Calculated properties

AgIn2Sb [#38] was studied in DFT-HSE06, where its calculated energy gap equals 0.00 eV.
Within B3PW91, CdPb3Se2Te2 [#166] is found to have a calculated energy gap of 1.41 eV.
GaPtMo [#65] (+1% [100] uniaxial strain) was studied in PBEsol+DMFT, where its calculated energy gap equals 0.00 eV.
Within DFT-PBEsol, ZrNbVN3 [Imm2] (-2.4% biaxial strain in the (001) plane) is found to have a calculated energy gap of 0.00 eV.